Crystal, Symmetry, Case, Theory, Remark, Result
wurtzite gallium nitride, -, "defect pair of a N interstitial and a substitutional Si impurity at the Ga site (N_i–Si_Ga), charge +1, spin 1/2, about Cs symmetry, nucleus: N with 1 N at 1.35 Å and 2 Ga at 1.90 Å, part of the defect and with the most spin", DFT-HSE06, -, ¹⁴N HFC principal value A_ii (lowest in magnitude) -4.63 MHz; intermediate-magnitude principal value of the ¹⁴N hyperfine tensor -6.21 MHz; largest-magnitude principal component of the nitrogen-14 hyperfine interaction 101 MHz; core-polarization contribution to the ¹⁴N isotropic hyperfine coupling constant -35.6 MHz
"initially bare Si(100), with buckled dimers (p(2×2)), then modified (added H: 5.1 per nm²)", -, "recoil ejection of H from the surface, kick along the outward normal to the H atom, which has 1 H-Si bond to the surface and is outermost, 1.18 nm² cell at 0 K", r2SCAN+rVV10 on r2SCAN geometries, the same calculation in r2SCAN missed its lab check on differences between elements' cohesive energies, energy to remove a neutral H atom to infinity without relaxation 3.52 eV
the reaction Ti(N(CH3)2)2Cl2* → Ti(N(CH3)2)2Cl* + Cl* on Al-terminated Al3Ti(110) precovered with 8.6 C per nm², -, 1.4 nm² cell, harmonic transition-state theory on optB88-vdW//rev-vdW-DF2, "the same calculation in rev-vdW-DF2 missed its lab check on clean surfaces' barriers; the surface itself rearranges; the layer rearranges into a higher form than its reference, and a lower one may exist; an adsorbed state may be short-lived; the layer rearranges into a lower form than its reference; the layer has a lower arrangement that the search missed; the barrier may be too high, as the path starts above the reactants' lowest state; counts from the reactant's rearranged layer; may include a further rebuilding of the surface; the barrier may be too low, as DFT didn't follow the whole path", log10 of the backward rate constant in site⁻¹ s⁻¹ at 300 °C and unit coverages 2.0
single-layer NbOI2 with the NbOI2 structure, -, "at +4% strain along the metal-oxygen chain axis with the other axis held, uniform polarization reversal at fixed lattice", DFT (LDA), not checked against measurements, energy barrier for polarization switching 76.51 meV per 8-atom cell
IGZO, P2/m, "defect pair of the F interstitial and a substitutional Si impurity at the Ga site (F_i–Si_Ga), ordered cation arrangement, net magnetization 2 μB (q = +2), 1 μB (q = +1)", DFT-HSE06, "the same atoms are lower as another defect; the pair isn't bound at some charges; such barriers missed their lab check, and real ones can be far lower", classical hole capture barrier at charge +1 from the configuration coordinate diagram 0.22 eV
elementary step SiH(CH3)3* → SiH(CH3)2* + CH3* on Ru(0001) at an F precoverage of 11.8 nm⁻², -, surface cell area 1.02 nm², harmonic transition-state theory on optB88-vdW//rev-vdW-DF2, "the same calculation in rev-vdW-DF2 missed its lab check on clean surfaces' barriers; only an estimate, as no saddle converged; may be too fast, as any rise to the separated fragments isn't counted", "log10(k_1/s⁻¹), forward step, T = 200 °C -10.4; log10(k_1/s⁻¹), forward step, T = 300 °C -6.6; log10(k_1/s⁻¹), forward step, T = 400 °C -4.0; log10 of the reactive sticking probability at 300 °C, assuming no blocking by the layer -15.2"
Se-site-doped 2H-WSe2 (P63/mmc) with an atomic ratio Br/(Se + Br) of 1% (3.2×10²⁰ cm⁻³), -, "periodically doped bulk layered solid, neutral dopants, cell held at the pristine r2SCAN+rVV10 size and shape, no spin-orbit interaction", LAK on r2SCAN+rVV10 geometries, the same calculation in HSE06 missed its lab check, "calculated Δ(E_C − E_V) of the pristine host with the same density n of jellium-compensated electrons 0.000 eV; electron optical effective mass (undoped host, same electron concentration, jellium background) 0.543 m_0; unscreened free-carrier plasma energy of the undoped crystal with as many electrons and a uniform neutralising background 0.905 eV"
cubic Y2O3, Ia-3, "Sb on Y's site, on the Y site with 6 O neighbours at a mean 2.28 Å, net spin 1 μB at charge -3 and 0 μB at charge -4", HISS, it has rearranged away from the named sites; one charge is never the lowest (negative U); the same atoms are lower as another defect, configuration coordinate displacement ΔQ for the -3/-4 transition 3.10 amu^½ Å; maximum atomic displacement between charge states -3 and -4 0.22 Å
"thermal ALD of CoSi on Co/Si-terminated CoSi(100) from CoCp2, then SiH2Cl2", -, "doses: 10 Pa for 2 s then 100 Pa for 10 s, with 5 s purges", a mean-field microkinetic model on RPBE//rev-vdW-DF2 (worse than guessing on published processes), "this model missed its lab check; growth from the precursor alone may be false; the model has no sink for the precursor's carbon, so any that stays limits growth; some by-products' volatility is assumed; no growth of CoSi; that may be false, as this functional puts deposition too far uphill", net Co GPC at 300 °C 0.039 atoms/nm²; net Si GPC at 300 °C 0.077 atoms/nm²; net Co GPC at 400 °C 0.066 atoms/nm²; net Si GPC at 400 °C 0.13 atoms/nm²
ruthenium aluminide, Pm-3m, S on Al's site near Al on Ru's site, RPBE + defect scattering theory, not checked against measurements, dilute-limit defect resistivity per at.% 11.0 μΩ cm per at.%
"3C-SiC(001)-2×1, otherwise covered with H", -, "reaction H2O(g) → OH* + H* (dissociative adsorption) at the two atoms of one dimer (bare Si and bare Si), 1.52 nm² surface cell", transition-state theory on HSE06-D3(BJ)//r2SCAN+rVV10, r2SCAN+rVV10 missed its lab check on barriers, log10(k/s⁻¹) from the adsorbed state at 1100 °C 12.2; log10(k/s⁻¹) from the adsorbed state at 1350 °C 12.3; log10(k/s⁻¹) from the adsorbed state at 1600 °C 12.5
bare monoclinic HfO2(-111), -, "C atom (bonded to N and 3 C; one of 2 alike) of intact adsorbed SiH2(NHtBu)2, coverage 0.76 per nm²", r2SCAN on r2SCAN+rVV10 geometries, "at best metastable, as a reacted form is lower", Q_Bader of C (ground state) 0.39 e; Bader charge of C with the core hole (hole charge included) -0.71 e; increase in the adsorbate's Bader electron population with the core hole (an overestimate of the charge transfer) 0.15; spread of the C 1s initial-state shifts across like atoms (highest minus lowest) 0.09 eV
a-InGaZnO (In:Ga:Zn = 5:1:6), -, "O atom (neighbours Zn at 1.83 Å (which has 3 O), Zn at 1.89 Å (4 O), Zn at 2.00 Å (4 O); 2.74 Å from the defect) at an O vacancy (charge +1; the missing O was bonded to 2 In and 2 Zn; nearest metals Zn at 2.1 Å, In at 2.1 Å, Zn at 2.2 Å, In at 2.3 Å and Ga at 3.7 Å)", HSE06 on r2SCAN geometries, not checked against measurements; a learned potential made the glass; the structure isn't a minimum in HSE06; it may ionize in a larger cell; this form is never the stable one in HSE06, ¹⁷O a_iso -50.3 MHz; ¹⁷O hyperfine coupling A_xx (smallest-magnitude principal value) -44.1 MHz; intermediate-magnitude principal value of the ¹⁷O hyperfine tensor -44.7 MHz; ¹⁷O hyperfine principal value (largest in magnitude) -62.1 MHz
h-boron nitride, P6_3/mmc, "defect pair of a N vacancy defect and a substitutional C impurity at the N site (VN–CN), at the measured lattice, charge +1, spin 1/2, about Cs symmetry, nucleus: N with 3 B at 1.41 to 1.49 Å, 2.5 Å from the atom with the most spin", DFT-HSE06, -, isotropic part of the nitrogen-14 hyperfine tensor 2.02 MHz; ¹⁴N dipolar HFCC A_dip (A∥ = A_iso + 2A_dip) 3.10 MHz; ¹⁴N nuclear quadrupole coupling constant -0.69 MHz; η 0.09; N↑ − N↓ in the atom's Voronoi cell 0.057 electrons; s-orbital spin population in the atom's PAW sphere 0.001 electrons
"a 6-atom Bi cluster on a free monolayer of MoS2, with one top S in 16 missing", -, "lowest form found, unreacted with the surface", r2SCAN+rVV10, this method missed its lab check, "average binding energy per atom of the supported cluster, free-atom reference (positive = bound) 2.36 eV"
atomic oxygen overlayer on the rhodium (100) surface, -, surface cell area 1.16 nm², RPBE//rev-vdW-DF2, the surface itself rearranges, "mean reaction energy per adsorbate for forming the adlayer from O2(g), at 5.2 nm⁻² -1.62 eV; mean reaction energy per adsorbate for forming the adlayer from O2(g), at 7.7 nm⁻² -1.56 eV; mean reaction energy per adsorbate for forming the adlayer from O2(g), at 10.3 nm⁻² -1.36 eV"
N on O's site near the interface of amorphous Al2O3 on amorphous InGa3Zn2O8, -, "6.3 Å into the amorphous InGa3Zn2O8 from interface 1, at a site bonded to 1 Ga + 2 In + 1 Zn", TASK, one site in one model; includes a wider rearrangement of the stack; not converged with the cell's size; an unsure charge correction; the same calculation in HSE06 missed its lab check, thermodynamic transition level ε(+5/+3) relative to the valence band maximum of amorphous InGa3Zn2O8 1.35 eV; thermodynamic transition level ε(+3/-1) relative to the valence band maximum of amorphous InGa3Zn2O8 1.39 eV
dissociation of adsorbed RuCl4 into RuCl3* and Cl* on the Ru/Si-terminated (110) surface of CsCl-type RuSi at an extra Si precoverage of 14.4 nm⁻², -, surface cell area 0.97 nm², RPBE//rev-vdW-DF2, "the surface itself rearranges; the layer rearranges into a higher form than its reference, and a lower one may exist; an adsorbed state may be short-lived; no saddle was found on the path; further bonds break past the saddle", maximum energy along the proposed path relative to the separately adsorbed products 4.58 eV
homogeneous gas-phase protolytic reaction between In(CH3)2I and HI producing In(CH3)I2 and CH4, -, -, PW6B95-D3(BJ)//ωB97X-D3(BJ), the same calculation in ωB97M-V missed its lab check on activation energies, ΔH‡(298 K) relative to separated reactants on the singlet surface 29.4 kJ mol⁻¹
cubic gallium phosphide, -, "Ga antisite on the P site (GaP), total magnetic moment 3 μB for q = +1 and 2 μB for q = 0", DFT-HSE06, "the spin is unsure; from an extrapolated curve; such barriers missed their lab check, and real ones can be far lower", classical barrier for electron capture at charge state +1 (configuration-coordinate diagram) 1.33 eV
aqueous-phase Si–C bond cleavage by H2O in a SiF3-CH3 cluster model of low-k organosilicate glass, -, "1 extra explicit H2O, pure water, associative mechanism", PBE0-D3(BJ)/SMD//B3LYP-D4, this method missed its lab check; a structure keeps a stray imaginary mode, free energy of the Si–O bond-forming transition state TS1 relative to the isolated reactants at 25 °C 36.6 kJ mol⁻¹
gaseous RhMe2, -, name: dimethylrhodium, binary-encounter-Bethe (BEB) theory on G0W0 levels//ωB97X-D3(BJ), not checked against measurements, ⟨σ_ion v⟩ for Maxwellian electrons at kT_e = 2 eV 8.7e-16 m³/s; ⟨σ_ion v⟩ for Maxwellian electrons at kT_e = 3 eV 5.4e-15 m³/s; ⟨σ_ion v⟩ for Maxwellian electrons at kT_e = 5 eV 2.8e-14 m³/s; ⟨σ_ion v⟩ for Maxwellian electrons at kT_e = 10 eV 1.2e-13 m³/s
wurtzite ZnO, P63mc, "Pt on Zn's site, neutral, 2 unpaired electrons, Pt relaxed off the site, 1e20 defects/cm³", HSE06 (partly with r2SCAN force constants) + T-matrix and Boltzmann transport, the same calculation in r2SCAN missed its lab check; leaves out scattering by the defect's spin or reorientation; the longest shear waves are probably too slow, mean rate of pure mass-difference scattering of phonons by defects at 0.5 THz 0.046 ns⁻¹; mean rate of pure mass-difference scattering of phonons by defects at 1 THz 0.90 ns⁻¹
"O_i defect in amorphous In-Ga-Zn oxide, cation ratio In:Ga:Zn = 3:1:2", -, "site whose q = 0 optimized structure is a peroxide, cation distances 1.93 Å (Zn) and 2.44 Å (In) for one O, 2.27, 2.31 and 2.32 Å (all In) for the other, n-type limit with E_F at the CBM, ½O2 reservoir", DD-PBE0, "a learned potential made the glass; not checked against measurements, and a related check on crystals missed; one site in one model", energy of formation for charge state 0 1.15 eV